Simulation summary

Formula	Space group	System	Theory	Result
B4 zinc oxide	-	Zn_i–N_O center, charge state +2, total spin 1/2, approximate point group C1	r²SCAN on HSE06 geometries	integrated spin density summed over all N sites 0.60 electrons; integrated spin density summed over all O sites 0.27 electrons; integrated spin density summed over all Zn sites 0.12 electrons
β-silicon nitride	P63/m	Va_Si–Va_N center, charge state +1, S = 1, N site with 3 Si neighbors at 1.73 Å on average, approximate C1 symmetry	DD-PBE0 on HSE06 geometries	integrated spin density summed over all N sites 1.96 electrons; integrated spin density summed over all Si sites 0.04 electrons
disilicon dinitride oxide	Cmc21	point defect Va_N, charge state -2, total spin 1/2, approximate point group C1	DD-PBE0 on HSE06 geometries	integrated spin density summed over all N sites 0.21 electrons; integrated spin density summed over all O sites 0.11 electrons; integrated spin density summed over all Si sites 0.68 electrons